Simulation summary

PBEsol+DMFT predicts that cubic Cr$_{3}$Sn (space group #223) has a largest lasting moment of a d shell in the paramagnet of 0.394 μB, a largest instantaneous moment of a d shell of 2.095 μB and a mass enhancement of the quasiparticles of 1.453. EAM (force field) gives orthorhombic Fe$_{2}$CoPt$_{3}$ (space group #65) a volume of 12.8 Å³/atom. DFT (LDA) predicts that cubic Ir$_{7}$Sb (space group #225) has a density of states within about 0.2 eV of the Fermi level of 0.785 states/eV per atom. PET-OMat-S (machine-learned potential) predicts that rhombohedral In$_{7}$P$_{2}$As$_{3}$Sb$_{2}$ (space group #160) (uniaxially strained by +0.5% along [0001]) has a volume of 30.7 Å³/atom. DFT-PBEsol predicts that rhombohedral ordered LiCdP$_{0.5}$Sb$_{0.5}$ (space group #160) has a shear modulus (Hill average) of 28.57 GPa, a Young's modulus (Hill average) of 71.91 GPa, an elastic constant C11 of 86.58 GPa, an elastic constant C12 of 32.89 GPa, an elastic constant C13 of 27.36 GPa and an elastic constant C33 of 98.77 GPa. DFT-r2SCAN gives orthorhombic Mn$_{2}$Fe$_{3}$Sn$_{3}$ (space group #47) (remark: doubtful: it includes the strain energy of another functional's geometry) a formation energy of 0.20 eV/atom. DFT-r2SCAN gives MnC18N5H16O4 (space group P-1) (uniaxial strain ∥ [001]: +1.5%) a net magnetic moment of 0.09 μB/atom. PET-OMAD-S (machine-learned potential) gives rhombohedral ordered Sn$_{3.5}$Si$_{2.5}$C (space group #160) an elastic constant C44 of 19.64 GPa, a Poisson's ratio (Hill average) of 0.337, a Vickers hardness (empirical estimate) of 3.686 GPa, a longitudinal speed of sound in a polycrystal of 4.430 km/s, a transverse speed of sound in a polycrystal of 2.199 km/s and an elastic Debye temperature of 256.9 K. PET-MAD-S 1.6 (machine-learned potential) predicts that tetragonal Na$_{2}$PbSiSe$_{4}$ (space group #121) (remark: without LO-TO splitting) has a highest zone-center phonon frequency of 389 cm-1. PET-OMat-S (machine-learned potential) gives rhombohedral Pb$_{3}$SnHgSe$_{5}$ (space group #160) a lowest optical phonon at the zone centre (negative if imaginary) of 17.02 cm⁻¹. DFT-r2SCAN predicts that tetragonal AgBSe$_{2}$ (space group #122) has a lowest optical phonon at the zone centre (negative if imaginary) of 26.98 cm⁻¹. DFT (LDA) gives monoclinic ordered HfS$_{0.8}$Se$_{1.2}$ (space group #12) (remark: doubtful: it includes the strain energy of another functional's geometry) a formation energy of -1.56 eV/atom. SCAN predicts that triclinic Cd$_{2}$SiGeP$_{3}$Bi (space group #1) (remark: doubtful: it includes the strain energy of another functional's geometry) has a formation energy of -0.05 eV/atom. DFT-r2SCAN gives orthorhombic ordered Hf$_{0.5}$Zr$_{1.5}$MoSi$_{2}$ (space group #74) a density of states within about 0.4 eV of the Fermi level of 0.359 states/eV per atom and an energy relative to the Amm2 order of 0.069 meV/atom. DFT (LDA) predicts that orthorhombic MnCo$_{3}$Pd (space group #44) (remark: doubtful) has a net magnetic moment of 0.49 μB/atom. GFN1-xTB (tight binding) gives wurtzite GeC (space group #186) a volume of 12.4 Å³/atom. vdW-DF-cx predicts that monoclinic PbGe$_{2}$F$_{6}$ (space group #12) has a mean electron effective mass of 0.74 m_e. PET-OMat-S (machine-learned potential) predicts that tetragonal PdAu$_{6}$In (space group #139) has an elastic constant C44 of 19.38 GPa, a Poisson's ratio (Hill average) of 0.436, a longitudinal speed of sound in a polycrystal of 3.022 km/s, a transverse speed of sound in a polycrystal of 1.019 km/s and an elastic Debye temperature of 131.7 K. DFT-HSE06 predicts that V4AlSn (space group I422) (on the lattice of Ta4AlSn) has a density of states within about 0.2 eV of the Fermi level of 0.447 states/eV per atom, a shear modulus (Hill average) of 47.96 GPa, a Young's modulus (Hill average) of 112.8 GPa, an elastic constant C11 of 108.6 GPa, an elastic constant C12 of 17.21 GPa and an elastic constant C13 of 25.77 GPa. DFT-PBEsol predicts that monoclinic Sn$_{2}$NbVO$_{8}$F$_{2}$ (space group #8) has a volume of 16.1 Å³/atom. N12 predicts that orthorhombic NaZn$_{2}$AlSe$_{4}$ (space group #39) has a mean electron effective mass of 0.17 m_e. DFT-r2SCAN predicts that monoclinic HfTi$_{2}$PdNi$_{3}$P$_{4}$ (space group #6) has a volume of 14.2 Å³/atom. DFT-PBEsol predicts that trigonal Sc$_{3}$TaSn$_{2}$ (space group #164) has an elastic constant C33 of 152.5 GPa, an elastic constant C44 of 42.64 GPa, a Poisson's ratio (Hill average) of 0.310, a longitudinal speed of sound in a polycrystal of 4.545 km/s, a transverse speed of sound in a polycrystal of 2.386 km/s and an elastic Debye temperature of 290.2 K. r²SCAN+D3(BJ) gives triclinic C$_{18}$H$_{10}$Cl$_{2}$O$_{2}$S$_{2}$ (space group #2) (uniaxially strained by +0.75% along [100]) (remark: doubtful) a mean electron effective mass of 5.31 m_e. N12 gives rhombohedral CdGa$_{4}$Sb$_{4}$Se (space group #160) ((0001) in-plane biaxial strain of +1.6%, no out-of-plane cell relaxation) an energy relative to the unstrained cell of 4.682 meV/atom and a mean in-plane stress, positive in tension of 1.783 GPa. DFT-PBEsol gives trigonal Co$_{2}$Pt (space group #164) a volume of 12.3 Å³/atom. PET-OMAD-S (machine-learned potential) predicts that monoclinic NaLiLuSbS$_{4}$ (space group #10) has a bulk modulus of 58 GPa. PET-MAD-S 1.6 (machine-learned potential) gives Na2ZrF6 (space group P-31m) (remark: without LO-TO splitting) a highest zone-center phonon frequency of 570 cm-1. MACE-MPA-0 (machine-learned potential) gives orthorhombic VAu$_{2}$ (space group #63) ((010) in-plane biaxial strain of +3.6%, no out-of-plane cell relaxation) (remark: doubtful) an energy relative to the unstrained cell of 38.97 meV/atom and a mean in-plane stress, positive in tension of 9.177 GPa. rMGGAC predicts that KNaMnH6 (space group I-4m2) has a net magnetic moment of 0.33 μB/atom. HSE06+D3(BJ) predicts that monoclinic Sn$_{2}$ZrS$_{4}$Se$_{2}$ (space group #12) (remark: doubtful) has a hole mass (harmonic mean over directions) of 0.376 m_e. DFT-r2SCAN gives trigonal GaAl$_{5}$P$_{5}$N (space group #156) a formation energy of -0.64 eV/atom.